First-principles data

Q: What does a dielectric-dependent hybrid + SOC give for a β-Al0.75Ga1.25O3/β-AlIn0.25Ga0.75O3 heterostructure grown on β-AlIn0.25Ga0.75O3(−201) (remark: this method failed a lab check: barrier for holes)?
A: The valence band offset of β-Al0.75Ga1.25O3 with respect to β-AlIn0.25Ga0.75O3 is -0.076 eV.

Q: What does HSE06 + SOC give for an Al0.5625Ga0.4375Sb/InP0.6875Sb0.3125 heterostructure grown on GaSb(110)?
A: The valence band offset of Al0.5625Ga0.4375Sb with respect to InP0.6875Sb0.3125 is 0.277 eV and the theoretical energy gap of Al0.5625Ga0.4375Sb is 1.196 eV.